DFT results

Calculations on tetragonal Pd4S(001) in P-421c (slab thickness = 8.3 Å) with DFT (PBEsol) yield an average nearest-neighbor distance of 2.282 Å, a z_max − z_min of the slab's atomic positions of 7.026 Å and a minimum nearest-neighbour distance of 2.244 Å.

With MACE-MPA-0 (machine-learned potential), we obtain for rhombohedral AlGa2O6Sc in R3 a Voigt–Reuss–Hill shear modulus of 85.08 GPa, a Young's modulus (Voigt–Reuss–Hill average) of 222.3 GPa, an elastic stiffness constant C11 of 336.0 GPa, an elastic stiffness constant C12 of 155.5 GPa, an elastic stiffness constant C13 of 113.0 GPa and an elastic stiffness constant C33 of 296.0 GPa.

Calculations on Cl substituting for O (next to 1 Al) in In2ScAlO6 in P-6m2 (1 in 18) with SevenNet-0+D3(BJ) (machine-learned potential) yield a substitution energy of 3.29 eV.

Calculations on orthorhombic Ge6Hf4Ni3Pt3Zr2 in Pmm2 with DFT-LDA (remark: doubtful: it includes the strain energy of another functional's geometry) yield an enthalpy of formation of -0.91 eV per atom.

With PBE+D3(BJ), we obtain for a neutral selenium self-interstitial in trigonal GaIn3Se3Te in P3m1 (cell size N_atoms = 32) a calculated largest Eg near the Fermi energy of 0.372 eV and a calculated energy of the lowest unoccupied state relative to the highest occupied state of 0.372 eV.

With DFT (PBEsol), we obtain for rhombohedral Al2S3(0001) in R-3c (slab thickness = 5.4 Å) a CBM depth below vacuum of 3.99 eV.

Calculations on monoclinic C6GeSi6Sn in Cm with DFT (PBE) yield a N(E) within ~0.4 eV of EF of 0.130 states/eV per atom.

With DFT (PBEsol), we obtain for a neutral cadmium-on-mercury antisite defect in cubic Cd3HgSe4 in P-43m (cell size N_atoms = 32) an average outward displacement of the defect's nearest neighbors of -0.019 Å and a largest displacement of a host atom of 0.019 Å.

Calculations on rhombohedral STeZn2(11-20) in R3m (slab thickness = 6.2 Å) with DFT (PBE) yield an ionisation energy of 5.55 eV.

With DFT (PBE), we obtain for a neutral phosphorus-on-nitrogen antisite defect in trigonal Al2NP in P3m1 (cell size N_atoms = 72) an average outward displacement of the defect's nearest neighbors of 0.314 Å and a largest displacement of a host atom of 0.320 Å.

With DFT (PBEsol), we obtain for TiNiGeSi in Pmn21 an enthalpy of formation of -0.49 eV per atom.

Calculations on bromine incorporated on the selenium sublattice (next to 3 Be and 1 Zn) in trigonal BeSe2Zn in P3m1 (sublattice concentration 1/18) with PBE+D3 yield a calculated largest Eg near the Fermi energy of 2.172 eV and a calculated energy of the lowest unoccupied state relative to the highest occupied state of 0.000 eV.